First-principles data

Crystal & System & Theory & Remark & ¹⁷O NMR quadrupolar coupling parameter C_Q [MHz] \\
\hline
amorphous InGaZnO4 of low density (4.75 g/cm³) & O atom (bonded to 1 In, 1 Ga and 1 Zn at 1.89 to 2.04 Å), defect-free, quenched sample 7 & LAK on r²SCAN geometries & such values missed their lab check; a learned potential made the glass; the sign means little, as η is near 1 & -3.44 \\